Calculations on H_i at the mixed-type threading dislocation (b = a+c) in aluminum nitride (space group P6₃mc, #186) (1/3⟨11-23⟩(11̄00) slip system, dislocation line along [0001], lowest-energy core configuration found, 1 defect per 10.0 Å of dislocation length) with HSE06 on r²SCAN geometries (remark: not checked against measurements) yield a thermodynamically stable defect charge state at the core, midgap Fermi level of 1 e, a stable q (bulk site, EF − EV = Eg/2) of 1 e, a core-site defect level (+1/-1) above bulk Ev of 3.29 eV, a core-site defect level (-1/-2) above bulk Ev of 4.10 eV, a core-site defect level (-2/-3) above bulk Ev of 4.11 eV and a charge transition level ε(+1/-1) in the bulk, relative to the VBM of 3.23 eV.

Calculations on a C atom (in a molecule with no bond to the surface; bonded to N and 2 C) of intact adsorbed aniline on amorphous Si₃N₄ with areal densities of 4.3 × 10¹⁴ NH₂/cm² and 4.3 × 10¹⁴ NH/cm² (surface coverage 0.86 nm⁻²) with PBEsol ΔSCF on r²SCAN+rVV10 geometries (remark: not checked against measurements; one small patch, and a learned potential made the glass; the surface is metastable, as it has a lower form) yield a C 1s XPS chemical shift with respect to aniline in the gas phase (C bonded to N and 2 C) of -1.49 eV.